According to B3LYP-D4/C-PCM with no outer waters, [VO(C6H5O2)(OH)(H2O)2]+ (solvent: water) (distorted octahedral, singlet, ligand bound by 1 phenolic O and 1 phenolic OH, protonated at coordinated phenolic O; ligand, in any protonation state: catecholate) has a bond length from V to the ligand's phenolic O of 1.812 Å, a bond length from V to the ligand's phenolic OH of 2.363 Å, a V–O bond length for the oxo ligand of 1.568 Å, a V–OH bond length of 1.795 Å, a shortest V–OH2 bond length of 2.076 Å and a longest V–O(aqua) distance of 2.112 Å.